{"compound": "bare Cu(100) surface", "system": "reaction HfCp(NMe2)3 → Hf(C5H5)(NMe2)2* + NMe2* (HfCp(NMe2)3 = (cyclopentadienyl)tris(dimethylamido)hafnium), surface cell area 1.01 nm²", "method": "r2SCAN+rVV10", "remark": "this method missed its lab check on barriers; crowded by its periodic images; the adsorbed molecule has a nearly broken bond", "ETS − EIS, with the adsorbed state as initial state (IS) [eV]": 0.72}
{"compound": "hydroxylated monoclinic HfO2(-111), with 2.3 terminal OH and 2.3 bridging OH per nm²", "system": "reaction O-H* + HfCl4 → O-HfCl3* + HCl at a full inhibitor layer of butanethiol (bound by BuSH + OH* → C4H9S* + H2O; 3.8 per nm²), 1.31 nm² cell, gas at 10 Pa", "method": "transition-state theory on r2SCAN+rVV10", "remark": "not checked against measurements; from a constrained structure, not a true saddle; the true top may be higher; with estimated vibrations", "log10 A (s⁻¹), reaction from the adsorbed state, 250 °C": 13.1, "log10 of the forward rate constant from the adsorbed state (s⁻¹) at 250 °C": -2.3}
{"compound": "amorphous Al2O3 surface bearing 7.2 OH groups per nm²", "system": "reaction O-H* + ZnEt2 → O-ZnEt* + C2H6 (ZnEt2 = diethylzinc) at a full inhibitor layer of aniline (bound by aniline + OH* → C6H6N* + H2O; 4.5 per nm²), surface cell area 1.11 nm², p = 10 Pa", "method": "transition-state theory on optB88-vdW//r2SCAN+rVV10", "remark": "not checked against measurements; one patch of a glass that a learned potential made; the slab has a lower form; with estimated vibrations", "log10 of the net rate per site in s⁻¹ at 150 °C, for this reaction in the absence of competing ones": -18.9, "log10 of the net rate per site in s⁻¹ at 250 °C, for this reaction in the absence of competing ones": -15.6, "log10 of the net rate per site in s⁻¹ at 350 °C, for this reaction in the absence of competing ones": -13.2}
{"compound": "hydroxylated monoclinic ZrO2(-111), with 4.5 bridging OH per nm², carrying the product of Ru(dmbd)(CO)3 → Ru(dmbd)(CO)2* + CO", "system": "reaction Ru(dmbd)(CO)2* + H2 → Ru(dmbd)(CO)2(H2) (which leaves the surface), surface cell area 1.33 nm²", "method": "HSE06-D3(BJ)//r2SCAN+rVV10", "remark": "not checked against measurements", "ETS − EIS, with the adsorbed state as initial state (IS) [eV]": 0.82, "apparent barrier (transition state vs. separated reactants) [eV]": 0.60, "ΔE, separated reactants → adsorbed products [eV]": 0.08, "ΔE, separated reactants → separated products [eV]": 0.85, "energy of desorption of the volatile product [eV]": 0.77}
{"compound": "O-covered Mo(110) (θ = 0.5 ML, threefold hollow, 2×1) versus amorphous HfO2 (6.7 OH per nm²)", "system": "initial uptake of MoO2Cl2 with no inhibitor, 10 Pa precursor partial pressure", "method": "transition-state theory on optB88-vdW//r2SCAN+rVV10 (no better than guessing on published processes)", "remark": "r2SCAN+rVV10 missed its lab check on sticking probabilities; first steps on ideal surfaces, not a film's selectivity; one patch of a glass that a learned potential made; this approach missed its lab check on selectivity; uptake on O-covered Mo may be too high", "log10 of the uptake rate on O-covered Mo over that on HfO2 at 250 °C": 0.0, "log10 of the uptake rate on O-covered Mo over that on HfO2 at 400 °C": -0.8}
{"compound": "clean TiN(100) surface", "system": "reaction Cu(dmap)2 → Cu(dmap)* + dmap* (Cu(dmap)2 = bis(1-dimethylamino-2-propoxo)copper), surface cell area 1.78 nm², p = 10 Pa", "method": "transition-state theory on rev-vdW-DF2//r2SCAN+rVV10", "remark": "this method missed its lab check on sticking probabilities; a higher saddle may lie on the way; a lower path may exist; a structure isn't fully relaxed", "base-10 logarithm of the reverse rate coefficient in s⁻¹ at 250 °C": 8.3}
{"compound": "amorphous SiO2 surface bearing 4.1 OH groups per nm²", "system": "reaction Ru(tmm)(CO)3 → Ru(tmm)(CO)2* + CO (Ru(tmm)(CO)3 = tricarbonyl(trimethylenemethane)ruthenium) at a full inhibitor layer of phenylphosphonic acid (bound by PhPO3H2 + OH* → PC6H6O3* + H2O; 3.4 per nm²), less one molecule per cell,, surface cell area 1.45 nm², p = 10 Pa", "method": "transition-state theory on ωB97M-V//r2SCAN+rVV10", "remark": "not checked against measurements; a higher saddle may lie on the way; an upper limit; assumes that the by-product leaves freely; from a constrained structure, not a true saddle; one patch of a glass that a learned potential made; the constraint may raise the top; the final products' energy is unknown; the slab has a lower form; with estimated vibrations", "log10 of the net rate per site in s⁻¹ at 150 °C, for this reaction in the absence of competing ones": -25.9, "log10 of the net rate per site in s⁻¹ at 250 °C, for this reaction in the absence of competing ones": -21.2, "log10 of the net rate per site in s⁻¹ at 350 °C, for this reaction in the absence of competing ones": -18.1}
{"compound": "bare Co(0001)", "system": "reaction RuCpEt(CO)2 → Ru(C5H5)(CO)2* + Et* (RuCpEt(CO)2 = dicarbonyl(cyclopentadienyl)(ethyl)ruthenium), 0.84 nm² cell, gas at 10 Pa", "method": "transition-state theory on rev-vdW-DF2//r2SCAN+rVV10", "remark": "this method missed its lab check on sticking probabilities; a lower path may exist; a structure isn't fully relaxed; with estimated vibrations", "log10 of the net rate per site in s⁻¹ at 150 °C, for this reaction in the absence of competing ones": 4.2, "log10 of the net rate per site in s⁻¹ at 250 °C, for this reaction in the absence of competing ones": 4.2, "log10 of the net rate per site in s⁻¹ at 350 °C, for this reaction in the absence of competing ones": 4.1, "log10 of the net rate per site in s⁻¹ at 450 °C, for this reaction in the absence of competing ones": 4.0}
{"compound": "AlN(0001) with every outermost Al atom capped, 75% by NH2 and 25% by NH3", "system": "reaction N-H* + Si(nPr)(OMe)3 → N-Si(nPr)(OMe)2* + MeOH (Si(nPr)(OMe)3 = trimethoxy(propyl)silane), surface cell area 1.00 nm², p = 10 Pa", "method": "transition-state theory on r2SCAN+rVV10", "remark": "this method missed its lab check on sticking probabilities; a higher saddle may lie on the way; an unconfirmed saddle; from a constrained structure, not a true saddle; the polar slab has an unscreened field", "Arrhenius activation energy for reaction from the adsorbed state (250 °C) [eV]": 2.01, "log10 A (s⁻¹), reaction from the adsorbed state, 250 °C": 9.0, "log10 of the forward rate constant from the adsorbed state (s⁻¹) at 250 °C": -10.4, "base-10 logarithm of the reverse rate coefficient in s⁻¹ at 250 °C": 2.0, "log10 of the probability of reaction per gas-surface collision at 250 °C": -21.7}
{"compound": "amorphous MoO3 with 4.1 OH/nm² (model of the native oxide on Mo)", "system": "reaction [C2H5O]* + MoO2Cl2 → Cl* + [C2H5O]MoO2Cl at a full inhibitor layer of ethanol (bound by EtOH + OH* → C2H5O* + H2O; 3.4 per nm²), surface cell area 1.46 nm²", "method": "r2SCAN+rVV10", "remark": "not checked against measurements; a structure isn't fully relaxed; from a constrained structure, not a true saddle; one patch of a glass that a learned potential made", "apparent barrier (transition state vs. separated reactants) [eV]": -0.43, "ETS − EIS, with the adsorbed state as initial state (IS) [eV]": 0.42}
{"compound": "bare W(110) surface", "system": "MoO2Br2 adsorbed on a full inhibitor layer of butanethiol (bound by BuSH → C4H9S* + ½ H2; 6.1 per nm²), less one molecule per cell,, surface cell area 1.48 nm², p = 10 Pa", "method": "transition-state theory on optB88-vdW//r2SCAN+rVV10", "remark": "not checked against measurements; it binds more strongly between the inhibitors; the adsorbed precursor is ionized, so this holds only at about one per cell; the reference layer relaxed to a lower form; with estimated vibrations", "log10 θeq of the intact molecule at 400 °C, neglecting reactions": -5.6}
{"compound": "hydroxylated (0001) surface of wurtzite ZnO with 5.6 bridging OH groups per nm²", "system": "reaction HfCl4 → HfCl3* + Cl* at a full inhibitor layer of (dimethylamino)trimethylsilane (bound by SiMe3(NMe2) + H* → SiC3H9* + C2H7N; 2.8 per nm²), surface cell area 1.44 nm²", "method": "rev-vdW-DF2//r2SCAN+rVV10", "remark": "not checked against measurements; the polar slab has an unscreened field", "apparent barrier (transition state vs. separated reactants) [eV]": 0.98, "ETS − EIS, with the adsorbed state as initial state (IS) [eV]": 1.27}
{"compound": "bare Ru(10-10) surface", "system": "reaction Hf(NMe2)4 → C8H23HfN4* + H* (by C-H scission; Hf(NMe2)4 = tetrakis(dimethylamido)hafnium), surface cell area 0.92 nm²", "method": "r2SCAN+rVV10", "remark": "this method missed its lab check on barriers; crowded by its periodic images; its electronic state is in doubt; r2SCAN+rVV10's magnetism here may be an artefact", "ETS − EIS, with the adsorbed state as initial state (IS) [eV]": 0.29, "apparent barrier (transition state vs. separated reactants) [eV]": -4.35}
{"compound": "amorphous WO3 with 4.1 × 10¹⁴ OH/cm² (model of W native oxide)", "system": "MoCl5 adsorbed on a full inhibitor layer of acetic acid (bound by AcOH + OH* → C2H3O2* + H2O; 3.4 per nm²), surface cell area 1.46 nm²", "method": "transition-state theory on rev-vdW-DF2//r2SCAN+rVV10", "remark": "not checked against measurements; one patch of a glass that a learned potential made; with estimated vibrations", "Arrhenius E_des for intact molecular desorption at 400 °C [eV]": 0.85, "250 °C rate constant for desorption as the intact molecule, as log10(k/s⁻¹)": 10.0, "400 °C rate constant for desorption as the intact molecule, as log10(k/s⁻¹)": 11.9, "550 °C rate constant for desorption as the intact molecule, as log10(k/s⁻¹)": 13.0}
{"compound": "amorphous RuO2 film on Ru(0001) bearing 3.8 OH/nm² (model of the native oxide on Ru)", "system": "reaction [C4H9O3P]H* + Ru(EtCp)2 → [C4H9O3P]Ru(EtCp)* + EtCpH (Ru(EtCp)2 = bis(ethylcyclopentadienyl)ruthenium) at a full inhibitor layer of butylphosphonic acid (bound by BuPO3H2 + OH* → PC4H10O3* + H2O; 3.8 per nm²), less one molecule per cell,, surface cell area 1.57 nm²", "method": "rev-vdW-DF2//r2SCAN+rVV10", "remark": "not checked against measurements; its electronic state is in doubt; one patch of a glass that a learned potential made; the reference layer relaxed to a lower form", "ΔE, separated reactants → adsorbed products [eV]": 0.58, "ΔE, separated reactants → separated products [eV]": 1.64}
{"compound": "OH-passivated 4H-SiC(0001) (one Si–OH bond per topmost Si)", "system": "methoxo(methyl)bis(methylcyclopentadienyl)hafnium adsorbed, surface cell area 0.98 nm², p = 10 Pa", "method": "transition-state theory on optB88-vdW//r2SCAN+rVV10", "remark": "not checked against measurements; on the hexagonally stacked one of this polytype's two terraces", "log10 θeq of the intact molecule at 250 °C, neglecting reactions": -5.8}